Calculations on a free-standing (001) film of 2 cation layers cut from polar orthorhombic (Pca21) HfO2 (polar axis c, with 2 H2O taken up on each face per 26 Å² cell, faces named by its polarization as cut) with r2SCAN on r2SCAN+rVV10 geometries (remark: not checked against measurements) yield an energy of the uncleaved crystal above the bulk monoclinic phase (space group P21/c) of 61.7 meV per cation.